DFT results

Within r2SCAN with HSE06 band edges, Zn_La in La2ZnPdO6 (#14) is found to have a (−/0) level relative to the valence band maximum of 0.45 eV and a (−/0) level's depth below the conduction band minimum of 2.49 eV.
Within HSE06, the Hf_La–Ge_La center in A-type La2O3 (remark: the host may rearrange around Ge_La–Hf_La(-2)) is found to have an E_b for Ge_La[3−] + Hf_La[+] -> (Ge_La-Hf_La)[2−] (positive if bound) of 0.80 eV.
Within HSE06, Sr5V3O12F(10-11) (#176) (terminated by half a layer of O, with Sr, O, half a layer of O and SrVO beneath, from the bulk band edges) is found to have a conduction band minimum below the vacuum level of 1.41 eV.
Within r2SCAN, the (110) surface of LaCoC2 (Cc) (ending in La over C) is found to have an electron work function of 2.16 eV.
Within r2SCAN with HSE06 band edges, B_Si in spurrite (Ca5Si2O8(CO3)) (site 4e at 0.44 0.22 0.37) is found to have a no-phonon line energy for electron trapping by the defect in charge state 0 of 4.98 eV, a Franck-Condon shift d_FC for capture of an electron by a center of charge 0 of 1.36 eV, a mean energy of the phonons coupled to electron capture by a center of charge 0 of 71 meV, a lower limit of the Huang-Rhys parameter for electron capture at q = 0 of 19.3, a classical electron capture barrier ΔE_b (initial charge 0) of 2.40 eV and a peak emission energy E_em for electron capture at charge 0 (if radiative) of 3.62 eV.
In the lab, SrRuO3 (perovskite, Pnma) shows a work function of 5.2 eV. SrRuO3(01-12) (#167) (O-terminated, with Ru beneath) was studied in r2SCAN, where its electron work function equals 4.75 eV.
ZrSnF6(0 1 0) (#13) (Sn-terminated, with 2 F beneath) was studied in r2SCAN+rVV10, where its surface relaxation Δz of the outer Sn atoms (relative to the slab center, outward positive) equals -0.14 angstrom.
Within r2SCAN+rVV10, ZrMo2O8(0001) (#163) (terminated by 3 O, with 3 Mo beneath) is found to have a cleavage energy of 32.8 meV Å⁻² and a mean in-plane tensile surface stress of -0.1 N/m.
Within DD-RSH-CAM, Sn_Ga in Cu3Ga3SiSe8 (#81) (site 2g at 0 0.5 0.74) is found to have a (0/+) level relative to the valence band maximum of 1.77 eV, a (0/+) level's depth below the conduction band minimum of 0.76 eV, a (−/0) level relative to the valence band maximum of 1.99 eV and a (−/0) level's depth below the conduction band minimum of 0.54 eV.
Within HSE06, a random alloy of Cu2Zn0.083Mg0.917SiSe4 (Pmn21) is found to have a calculated band-gap energy of 2.05 eV.
The (010) surface of CuV3O8 (P-1) (ending in VO over O, from the bulk band edges) was studied in r2SCAN, where its conduction band minimum below the vacuum level equals 5.93 eV.
Va_O[0] in Mn4Ta2O9 (#165) (site 6f at 0.28 0 0.25, O-rich) was studied in r2SCAN+U, where its formation energy E_f equals 5.81 eV.